With HSE06, we obtain for a Ga vacancy with added 3 H near the interface of Al2O3 on As-terminated In0.5Ga0.5As(001) (5.4 Å into the In0.5Ga0.5As from interface 1, the upper As-terminated (001) face of In0.5Ga0.5As against Al2O3) (remark: one site in one model; the defect moves or rebonds away from this site; not checked against measurements) a binding energy (positive if bound) relative to 3 separate atoms of interstitial H 9.1 Å into the In0.5Ga0.5As (Fermi level at the VBM of In0.5Ga0.5As) of 2.57 eV, a binding energy (positive if bound) relative to 3 separate atoms of interstitial H 9.1 Å into the In0.5Ga0.5As (Fermi level at mid-gap of In0.5Ga0.5As) of 3.61 eV and a binding energy (positive if bound) relative to 3 separate atoms of interstitial H 9.1 Å into the In0.5Ga0.5As (Fermi level at the CBM of In0.5Ga0.5As) of 4.65 eV.